Simulation summary

GeTe (space group R-3m, No. 166)
functional: r2SCAN+rVV10
electrons per atom (filled shells, Ge 4s): 1.7
band centre from the Fermi level (filled shells, Ge 4s): -8.58 eV
electrons per atom (filled shells, Ge 4p): 2.4
electrons per atom (filled shells, Te 5s): 1.8
band centre from the Fermi level (filled shells, Te 5s): -12.02 eV
electrons per atom (filled shells, Te 5p): 4.1

MnAlGe (space group Amm2)
functional: DFT-r2SCAN
electrons per atom (filled shells, Mn 3d): 6.0
band centre from the Fermi level (filled shells, Mn 3d): -2.52 eV
electrons per atom (filled shells, Al 3p): 2.1
band centre from the Fermi level (filled shells, Al 3p): -4.32 eV
electrons per atom (filled shells, Ge 4s): 1.4
band centre from the Fermi level (filled shells, Ge 4s): -9.39 eV

CrMo2Ge (space group P42/mmc, No. 131)
functional: DFT-r2SCAN
electrons per atom (filled shells, Ge 4p): 2.9
band centre from the Fermi level (filled shells, Ge 4p): -4.32 eV

PtCu2Sn4 (space group R-3m)
functional: DFT-r2SCAN
electrons per atom (filled shells, Pt 5d): 9.1
band centre from the Fermi level (filled shells, Pt 5d): -3.77 eV
electrons per atom (filled shells, Cu 3d): 9.7
band centre from the Fermi level (filled shells, Cu 3d): -3.62 eV
electrons per atom (filled shells, Sn 5s): 1.6
band centre from the Fermi level (filled shells, Sn 5s): -7.34 eV